Computed values

gaseous PH2(OiPr), name: isopropoxyphosphine by binary-encounter-Bethe (BEB) theory on G0W0 levels//ωB97X-D3(BJ) (remark: not checked against measurements) => electron impact energy at maximum σ_ion 74 eV